Computed values

* first transition state in the aqueous cleavage of the Si-N bond of Si(CH3)2(NH2)-NHSiH3 (a cluster model of SiCN) by HO2⁻ (keeping its O-O bond), 3 further explicit waters, etchant at 1 mol/L, associative path; at this point: Si-O forms: B3LYP-D4/C-PCM Si-N distance (bond to the leaving group) 1.819 Å, magnitude of the imaginary frequency 103 cm-1, Si-O distance (forming bond) 2.426 Å, angle between the forming bond and the bond to the leaving group 172 degrees
* 4H-SiC (P63mc), Be on Si's site next to vanadium (V, which isn't a vacancy) on Si's site, 4H polytype, charge 0, spin 1/2, on the hexagonal site of Si and the quasi-cubic site of Si, about C1 symmetry, nucleus: Si with 4 C at 1.86 to 1.90 Å, 1.86 Å from the atom with the most spin, the 2nd highest in isotropic coupling's size of 3 such: r2SCAN on HSE06 geometries (remark: the isotropic part lacks core polarization) isotropic ²⁹Si hyperfine coupling a 24.0 MHz, axial ²⁹Si hyperfine coupling b (A∥ = a + 2b) 0.69 MHz
* a-InGaZnO (In:Ga:Zn = 2:3:1), Ga atom (bonded to 4 O; 3.17 Å from the defect) at an O vacancy (charge +2; the missing O was bonded to 1 In and 2 Ga; nearest metals Ga at 2.3 Å, Ga at 2.4 Å, In at 2.6 Å, Zn at 2.8 Å and Ga at 3.1 Å): r2SCAN (remark: not checked against measurements; a learned potential made the glass; includes a lasting rearrangement of the glass; without the cell's charged background, about 0.2 eV higher per unit of positive charge; with the core hole its sign may differ) initial-state Ga 1s binding-energy shift (relative to its element's mean in the defect-free film) 0.30 eV, initial-state Ga 1s binding-energy shift (relative to the same atom without the defect) 0.27 eV
* hydroxylated (101) face of α-cristobalite SiO2 with 4.9 OH nm⁻² present as single silanols, band of the C-H stretch of CH2 bonded to C and N (the 2nd highest in wavenumber of 3 such; one mode per cell) at the reacting site after the step O-H* + SiMe3(NC4H8) → O-SiMe2(NC4H8)* + CH4, lateral cell size 1.6 nm²: rev-vdW-DF2 (remark: the product may have lower forms) mean length of the stretching bonds 1.101 Å